{"compound": "lanthanum-doped AlN, rocksalt phase, doping level 8.33% of cation sites", "system": "fully relaxed, single Al44La4N48 SQS", "method": "HSE06 on r2SCAN+rVV10 geometries", "remark": "the same calculation in r2SCAN+rVV10 missed its lab check", "energy relative to the wurtzite phase [meV per formula unit]": 430.7}
{"compound": "zinc-blende-type ZnO alloyed with Li and In at cation fractions of 8.33% and 8.33%, respectively", "system": "fully relaxed, single Zn40Li4In4O48 SQS", "method": "DFT-LDA", "remark": "not checked against measurements", "energy relative to the wurtzite phase [meV per formula unit]": 5.7}
{"compound": "beryllium-doped ZnO, rocksalt phase, doping level 16.7% of cation sites", "system": "fully relaxed, single Zn40Be8O48 SQS", "method": "DFT-LDA", "remark": "the same calculation in r2SCAN+rVV10 missed its lab check", "energy relative to the wurtzite phase [meV per formula unit]": 312.3}
{"compound": "zinc blende ZnO with Be on 41.7% of the cation sites", "system": "stress-free, one quasi-random Zn28Be20O48 cell", "method": "DFT-LDA", "remark": "not checked against measurements", "energy relative to the wurtzite phase [meV per formula unit]": -13.2}
{"compound": "(Mg, Si) co-doped layered hexagonal AlN with 12.5% Mg and 12.5% Si on the cation sites, layers held flat", "system": "fully relaxed, single Al36Mg6Si6N48 SQS", "method": "DFT (PBEsol)", "remark": "not checked against measurements", "energy relative to the wurtzite phase [meV per formula unit]": 184.8}
{"compound": "layered hexagonal (held flat) Ga0.75Sc0.25N with B on 12.5% of the cation sites", "system": "stress-free, one quasi-random Ga30Sc12B6N48 cell", "method": "DFT-LDA", "remark": "not checked against measurements", "energy relative to the wurtzite phase [meV per formula unit]": 228.9}
{"compound": "ZB Al0.83Sc0.17N containing 12.5% lutetium (cation basis)", "system": "fully relaxed, single Al34Sc8Lu6N48 SQS", "method": "r2SCAN+rVV10", "remark": "not checked against measurements", "energy relative to the wurtzite phase [meV per formula unit]": 102.2}
{"compound": "rock salt Zn0.67Mg0.33O with uncompensated vacancies on 6.25% of the O sites", "system": "fully relaxed, single Zn32Mg16O45 SQS", "method": "r2SCAN+rVV10", "remark": "this method missed its lab check", "energy relative to the wurtzite phase [meV per formula unit]": 53.2}
{"compound": "ZB AlN containing 29.2% scandium (cation basis)", "system": "fully relaxed, single Al34Sc14N48 SQS", "method": "HSE06 on r2SCAN+rVV10 geometries", "remark": "not checked against measurements", "energy relative to the wurtzite phase [meV per formula unit]": 110.3}
{"compound": "AlN:Hf with compensating cation vacancies, layered hexagonal with the layers fixed flat, cation-site fractions 12.5% Hf and 4.17% vacant", "system": "fully relaxed, single Al40Hf6N48 SQS", "method": "DFT-LDA", "remark": "not checked against measurements", "energy relative to the wurtzite phase [meV per formula unit]": 100.2}
{"compound": "lutetium-doped AlN, rocksalt phase, doping level 16.7% of cation sites", "system": "fully relaxed, single Al40Lu8N48 SQS", "method": "DFT (r2SCAN)", "remark": "the same calculation in r2SCAN+rVV10 missed its lab check", "energy relative to the wurtzite phase [meV per formula unit]": 358.8}
{"compound": "zinc blende Ga0.75Sc0.25N with Gd on 16.7% of the cation sites", "system": "stress-free, one quasi-random Ga28Sc12Gd8N48 cell", "method": "DFT (r2SCAN)", "remark": "not checked against measurements", "energy relative to the wurtzite phase [meV per formula unit]": 72.3}
{"compound": "Mg-substituted ZnO (layered hexagonal, no buckling allowed, 25 cation% Mg in total, packed plane by plane into adjoining basal planes)", "system": "no applied stress or strain, modeled with a Zn36Mg12O48 cell", "method": "DFT (r2SCAN)", "remark": "not checked against measurements", "energy relative to the wurtzite phase [meV per formula unit]": 68.3}
{"compound": "rs-AlN with 8.33 cation% Ca and 8.33 cation% Ti", "system": "fully relaxed, single Al40Ca4Ti4N48 SQS", "method": "r2SCAN+rVV10", "remark": "this method missed its lab check", "energy relative to the wurtzite phase [meV per formula unit]": 254.6}
{"compound": "ZB Al0.75Sc0.25N containing 8.33% gallium (cation basis)", "system": "fully relaxed, single Al32Sc12Ga4N48 SQS", "method": "HSE06 on r2SCAN+rVV10 geometries", "remark": "not checked against measurements", "energy relative to the wurtzite phase [meV per formula unit]": 98.0}
{"compound": "layered hexagonal (held flat) GaN with Sc on 41.7% of the cation sites, with the dopants filling adjacent basal planes in turn", "system": "stress-free, Ga28Sc20N48 cell", "method": "HSE06 on r2SCAN+rVV10 geometries", "remark": "not checked against measurements", "energy relative to the wurtzite phase [meV per formula unit]": 159.5}
{"compound": "indium-doped GaN, rocksalt phase, doping level 16.7% of cation sites", "system": "fully relaxed, single Ga40In8N48 SQS", "method": "r2SCAN+rVV10", "remark": "this method missed its lab check", "energy relative to the wurtzite phase [meV per formula unit]": 821.4}
{"compound": "zinc-blende-type GaN alloyed with Ca and Zr at cation fractions of 8.33% and 8.33%, respectively", "system": "fully relaxed, single Ga40Ca4Zr4N48 SQS", "method": "HSE06 on r2SCAN+rVV10 geometries", "remark": "not checked against measurements", "energy relative to the wurtzite phase [meV per formula unit]": 36.5}
{"compound": "ZB Al0.75Sc0.25N containing 2.08% indium (cation basis)", "system": "fully relaxed, single Al35Sc12InN48 SQS", "method": "HSE06 on r2SCAN+rVV10 geometries", "remark": "not checked against measurements", "energy relative to the wurtzite phase [meV per formula unit]": 102.9}
{"compound": "layered hexagonal (held flat) AlN with In on 16.7% of the cation sites", "system": "stress-free, one quasi-random Al40In8N48 cell", "method": "r2SCAN+rVV10", "remark": "not checked against measurements", "energy relative to the wurtzite phase [meV per formula unit]": 312.3}
{"compound": "ZB Al0.67Sc0.33N containing 12.5% lanthanum (cation basis)", "system": "fully relaxed, single Al26Sc16La6N48 SQS", "method": "DFT (PBEsol)", "remark": "not checked against measurements", "energy relative to the wurtzite phase [meV per formula unit]": 116.9}
{"compound": "zincblende Zn0.67Mg0.33O with 2.08% Ge and 2.08% charge-compensating vacancies on the cation sublattice", "system": "fully relaxed, single Zn30Mg16GeO48 SQS", "method": "DFT (PBEsol)", "remark": "not checked against measurements", "energy relative to the wurtzite phase [meV per formula unit]": 28.7}
{"compound": "yttrium-doped AlN, rocksalt phase, doping level 8.33% of cation sites", "system": "fully relaxed, single Al44Y4N48 SQS", "method": "r2SCAN+rVV10", "remark": "this method missed its lab check", "energy relative to the wurtzite phase [meV per formula unit]": 367.6}
{"compound": "rock salt AlN with Be on 12.5% of the cation sites and compensating vacancies on 4.17% of the N sites", "system": "stress-free, one quasi-random Al42Be6N46 cell", "method": "HSE06 on r2SCAN+rVV10 geometries", "remark": "the same calculation in r2SCAN+rVV10 missed its lab check", "energy relative to the wurtzite phase [meV per formula unit]": 320.7}
{"compound": "rs-ZnO with 16.7 cation% Na and 16.7 cation% Al", "system": "fully relaxed, single Zn32Na8Al8O48 SQS", "method": "DFT-LDA", "remark": "the same calculation in r2SCAN+rVV10 missed its lab check", "energy relative to the wurtzite phase [meV per formula unit]": 28.5}
{"compound": "ZB ZnO containing 50% magnesium (cation basis)", "system": "fully relaxed, single Zn24Mg24O48 SQS", "method": "DFT (PBEsol)", "remark": "not checked against measurements", "energy relative to the wurtzite phase [meV per formula unit]": 32.9}
{"compound": "rs-AlN with 33.3 cation% Zn and 16.7 cation% V", "system": "fully relaxed, single Al24Zn16V8N48 SQS", "method": "DFT-LDA", "remark": "the same calculation in r2SCAN+rVV10 missed its lab check", "energy relative to the wurtzite phase [meV per formula unit]": 259.4}
{"compound": "ZB AlN containing 41.7% scandium (cation basis)", "system": "fully relaxed, single Al28Sc20N48 SQS", "method": "DFT (PBEsol)", "remark": "not checked against measurements", "energy relative to the wurtzite phase [meV per formula unit]": 60.8}
{"compound": "rock salt GaN with Mg on 25% of the cation sites and Ti on 25% of the cation sites", "system": "stress-free, one quasi-random Ga24Mg12Ti12N48 cell", "method": "DFT (PBEsol)", "remark": "the same calculation in r2SCAN+rVV10 missed its lab check", "energy relative to the wurtzite phase [meV per formula unit]": 228.3}
{"compound": "h-GaN (layers fixed flat) with 33.3% Sc on the cation sublattice in fully substituted c-axis columns", "system": "no applied stress or strain, modeled with a Ga32Sc16N48 cell", "method": "r2SCAN+rVV10", "remark": "not checked against measurements", "energy relative to the wurtzite phase [meV per formula unit]": 211.7}
{"compound": "zinc blende GaN with Yb on 33.3% of the cation sites", "system": "stress-free, one quasi-random Ga32Yb16N48 cell", "method": "DFT (r2SCAN)", "remark": "not checked against measurements", "energy relative to the wurtzite phase [meV per formula unit]": 67.0}
{"compound": "(Zn, Ti) co-doped layered hexagonal AlN with 25% Zn and 25% Ti on the cation sites, layers held flat", "system": "fully relaxed, single Al24Zn12Ti12N48 SQS", "method": "DFT-LDA", "remark": "not checked against measurements", "energy relative to the wurtzite phase [meV per formula unit]": 78.3}